SrWON2 (Pca21) (at 300 K) was studied in DFT-r2SCAN, where its κ$_L$ along a in a single 100 nm grain equals 4.9 W/m·K, its lattice contribution to the thermal conductivity along b within one grain of size 100 nm equals 4.7 W/m·K and its κ$_L$ along c in a single 100 nm grain equals 3.9 W/m·K. AlBa$_2$InSe$_5$ (Cmc2$_1$) (absolute temperature 300 K) was studied in r2SCAN+rVV10, where its frequency below which phonons contribute 50% of κ$_L$ in 100 nm grains equals 48 1/cm and its frequency below which phonons contribute 90% of κ$_L$ in 100 nm grains equals 141 1/cm. Within DFT-r2SCAN, Rh$_2$Sb (Pnma) is found to have a plasma energy ħω_p along a of 2.2 eV, a Drude plasma frequency along b of 2.5 eV and a ħω_p,c of 2.7 eV. wurtzite-stannite Cu2CdGeS4 (Pmn21) was studied in DFT-r2SCAN, where its phonon contribution to the Helmholtz free energy (T = 50 K) equals 37 meV per atom, its phonon contribution to the Helmholtz free energy (T = 100 K) equals 33 meV per atom, its phonon contribution to the Helmholtz free energy (T = 200 K) equals 14 meV per atom, its phonon contribution to the Helmholtz free energy (T = 298 K) equals -14 meV per atom, its phonon contribution to the Helmholtz free energy (T = 600 K) equals -142 meV per atom and its phonon contribution to the Helmholtz free energy (T = 1000 K) equals -371 meV per atom. Within DFT-r2SCAN, ordered Cd$_{0.5}$Zn$_{0.5}$S (Pmn2$_1$) is found to have a largest squared electromechanical coupling factor for thickness-shear vibration of 3.0 %, a maximum effective transverse piezoelectric coefficient e$_{31}$,f of 0.39 C m⁻² and an energy harvesting figure of merit in the optimum orientation of 1.8 GPa. Within DFT-r2SCAN, tetragonal Cu$_2$S is found to have a frequency of the strongest Raman-active phonon of 313 1/cm, an area % of the strongest Raman peak of 32, a Raman efficiency of the strongest peak of 5500 ×10⁻⁹ per cm per sr, a combined scattering efficiency of all Raman-active modes of 17000 ×10⁻⁹ per cm per sr and a mean ε$_∞$ of 11.66. Within DFT-r2SCAN, monoclinic O$_2$Zr (P2$_1$/c) is found to have a clamped-ion dielectric permittivity ε(∞) of 4.86, a vibrational part of the static dielectric constant of 15.2, a refractive index n of 2.20, a birefringence Δn of 0.095, a sub-gap reflectivity R of 0.141 and an electronic polarizability α$_e$ of 4.76 Å³ per formula unit. Experimentally, O2Zr (P21/c) has a refractive index of 2.16 (baddeleyite, at 589 nm, average over directions) and a size of the birefringence of 0.07 (baddeleyite, greatest minus least index). Experimentally, O2Zr (phase not stated) has an electronic permittivity of 4.8 (from refractive index squared). CrGdO$_4$ (I4$_1$22) was studied in r2SCAN+U and HSE06, where its elastic constant C$_{11}$ equals 222 GPa, its elastic constant C$_{12}$ equals 57.0 GPa, its elastic constant C$_{13}$ equals 88.2 GPa, its elastic constant C$_{33}$ equals 312 GPa, its elastic constant C$_{44}$ equals 46.7 GPa and its elastic constant C$_{66}$ equals 13.6 GPa. KBePO4 (Pna21) was studied in DFT-r2SCAN, where its spontaneous electric polarisation (P$_s$) equals 2.2 μC/cm², its upper bound on the polarization switching barrier equals 18.9 meV per atom, its upper bound on the polar well depth equals 18.9 meV per atom, its upper bound on the ideal switching field equals 261 MV/cm and its energy of the nonpolar reference structure relative to the polar phase equals 18.9 meV per atom. AuBS$_2$ (C2/c) was studied in r2SCAN and r2SCAN+rVV10, where its static relative permittivity equals 6.2. Electrons in In$_6$Se$_7$ (P2$_1$/m) was studied in r2SCAN + SOC (remark: The undoped crystal's own electrons and holes change the coefficient by 10 μV/K or more up to 10¹⁸ per cm³ at 300 K, up to 10¹⁹ at 600 K and up to 10²⁰ at 900 K, and the second set's often at heavier doping and lower temperature too. Those values hang on the gap, and on giving electrons and holes the same relaxation time. r2SCAN usually makes a gap too narrow. HSE06 gives these bands a gap of 0.30 eV), where its (S²σ/τ)_max at T = 300 K subject to abs(S) ≥ 100 μV/K equals 2.5 ×10¹⁰ W/(m K² s). Br$_3$Pr (P6$_3$/m) was studied in r2SCAN+rVV10 (remark: 4f levels left out), where its ΔE$_{hull}$ equals 0.0 meV per atom and its crystal density equals 5.22 g/cm3. In experiments on it, the density is 5.28 g/cm³.